Calculated properties

Task: estimate the HSE06 ΔSCF on r2SCAN+rVV10 geometries result for a surface Ga atom (bonded to 3 N, and to Cl of the adsorbate; 0.1 Å below the adsorbate-free surface's top heavy atom; Ga-N 1.88 to 1.97 Å, Ga-adsorbate Cl 2.52 Å) beside intact adsorbed Si2Cl6 on bare, unpassivated (10-10) GaN (coverage 1.01 per nm²) (remark: its lab check passed, but had no case like this; partly dissociated, with a bond stretched by over 18%; its calibration, in a metal, may not carry over; at best metastable, as a reacted form is lower).
Answer: binding energy E_b of the gallium 2p3/2 level with respect to the vacuum level of the surface without adsorbates (calibrated to one measured line) 1123.00 eV